[PET-MAD-S 1.6 (machine-learned potential)] rock-salt aluminum arsenide, (001) surface plane, 13.1 Å thin film: surface energy γ = 0.48 J/m²
[PBE] NiCu2 intermetallic (space group Fm-3m, cubic), (111) surface plane, 15.9 Å thin film: surface energy γ = 1.03 J/m²
[PET-OMAD-S (machine-learned potential)] LiCuPb intermetallic (space group P63/mmc, hexagonal), (11-20) surface plane, 7.0 Å thin film: surface energy γ = 0.67 J/m²
[EAM (force field)] hcp copper, (10-10) surface plane, 8.7 Å thin film: surface energy γ = 1.25 J/m² [measured: Cu (Fm-3m): mean surface energy = 1.7 J/m² (approximate, solid-vapour)]
[SCC-DFTB (tight binding)] 3C-silver, (111) surface plane, 9.6 Å thin film: surface energy γ = 1.08 J/m² [measured: Ag (Fm-3m): mean surface energy = 1.14 J/m² (crystal-vapour)]
[PBEsol] RhPt intermetallic (space group R-3m, rhombohedral), (11-20) surface plane, 6.8 Å thin film: surface energy γ = 2.49 J/m²
[SevenNet-l3i5 (machine-learned potential)] Si2CGe (space group R3m, rhombohedral), (11-20) surface plane, 3.4 Å thin film: surface energy γ = 0.83 J/m²
[SevenNet-0 (machine-learned potential)] scandium gallium oxide (ScGaO3) (space group R3c, rhombohedral), (11-20) surface plane, 7.8 Å thin film: surface energy γ = 1.22 J/m²